First-principles data

Formula & System & Method & Remark & Result \\
\hline
bare Rh(111) & reaction Ru(EtCp)2 → C14H17Ru* + H* (by C-H scission; Ru(EtCp)2 = bis(ethylcyclopentadienyl)ruthenium) at a full inhibitor layer of butanethiol (bound by BuSH → C4H9S* + ½ H2; 7.0 per nm²), less one molecule per cell,, 0.99 nm² cell & r2SCAN+rVV10 & r2SCAN+rVV10's magnetism here may be an artefact; the reference layer relaxed to a lower form & reacting C-H distance at the transition state 1.65 Å; reacting H-Rh distance at the transition state 1.62 Å; reacting C-Rh distance at the transition state 2.28 Å \\
clean W(110) & reaction MoO2(acac)2 → C10H13MoO6* + H* (by C-H scission; MoO2(acac)2 = bis(acetylacetonato)dioxomolybdenum) at a full inhibitor layer of bis(dimethylamino)dimethylsilane (bound by SiMe2(NMe2)2 → SiC4H12N* + C2H6N*; 1.3 per nm²), less one molecule per cell,, supercell area of 1.48 nm² & r2SCAN+rVV10 & - & reacting C-H distance at the transition state 1.46 Å; reacting H-W distance at the transition state 1.82 Å; reacting C-W distance at the transition state 2.34 Å \\